Crystal & Symmetry & Case & Theory & Remark & Excess energy per unit surface area vs. the bulk and free H$_{2}$ molecules [J m⁻²] \\
\hline
GeSi5 & R32 & (10-11) surface, 11.1 Å film, hydrogen-capped & r2SCAN & - & 0.289 \\
Si & P21/m & (001) surface, 15.7 Å film, hydrogen-capped & WC & doubtful: it includes the strain energy of another functional's geometry & 0.136 \\
SnGe5 & P21/m & (010) surface, 8.2 Å film, hydrogen-capped & rev-vdW-DF2 & - & 0.488 \\
SnGe3 & P2/m & (100) surface, 20.5 Å film, hydrogen-capped & PET-OMat-S (machine-learned potential) & doubtful: a label or description may not fit the structure that was computed & 0.222 \\
(100) Ge$_{5}$Si surface & No. 4 & H-passivated thin film, t = 11.8 Å & PET-OMAD-S (machine-learned potential) & - & 0.336 \\
(100) Ge surface & No. 96 & H-passivated thin film, t = 8.9 Å & optB88-vdW & doubtful: it includes the strain energy of another functional's geometry & 0.440 \\
(100) SnGe$_{2}$ surface & No. 119 & H-passivated thin film, t = 6.3 Å & r2SCAN & - & 0.375 \\
(001) ordered Sn$_{0.5}$Ge$_{0.5}$ surface & No. 51 & H-passivated thin film, t = 18.5 Å & PET-OMat-S (machine-learned potential) & - & 0.682 \\
(010) Sn$_{3}$Ge$_{2}$Si surface & No. 8 & H-passivated thin film, t = 8.6 Å & LDA & doubtful: it includes the strain energy of another functional's geometry & 0.356 \\
(100) ordered Si$_{0.5}$Sn$_{0.5}$ surface & No. 58 & H-passivated thin film, t = 12.0 Å & mBEEF & doubtful: it includes the strain energy of another functional's geometry & 0.503 \\
(100) ordered Sn$_{0.4}$Ge$_{0.2}$Si$_{0.4}$ surface & No. 12 & H-passivated thin film, t = 10.4 Å & PBEsol & - & 0.346 \\
(110) ordered Ge$_{0.75}$Si$_{0.25}$ surface & No. 122 & H-passivated thin film, t = 4.0 Å & r²SCAN+D3(BJ) & - & 0.361 \\
(010) ordered Sn$_{0.5}$Ge$_{0.25}$Si$_{0.25}$ surface & No. 6 & H-passivated thin film, t = 14.8 Å & PET-OMAD-S (machine-learned potential) & - & 0.277 \\
(100) Ge$_{3}$Si$_{2}$C surface & No. 119 & H-passivated thin film, t = 7.4 Å & HSE06 & doubtful: it includes the strain energy of another functional's geometry & -0.306 \\